DFT results

[SevenNet-0 (machine-learned potential)] Fe [I4/mmm], -0.8% uniaxial strain along [100] (remark: doubtful): strain energy per atom = 0.153 meV atom⁻¹, applied uniaxial stress (σ > 0 for tension) = -0.628 GPa
[SevenNet-l3i5 (machine-learned potential)] low cristobalite (SiO2), [001] axis strained by +2%, remaining dimensions unchanged: strain energy per atom = 0.902 meV atom⁻¹, applied uniaxial stress (σ > 0 for tension) = 0.941 GPa
[PBE+D2] Nowotny–Juza MgLiAs, -0.75% uniaxial deformation along [001]: strain energy per atom = 0.270 meV atom⁻¹, applied uniaxial stress (σ > 0 for tension) = -0.602 GPa
[PET-OMat-S+D3(BJ) (machine-learned potential)] Al2LuScO6 [P-3m1], under +2.25% shear between [0001] and [1-100]: strain energy per atom = 2.362 meV atom⁻¹, τ = 3.090 GPa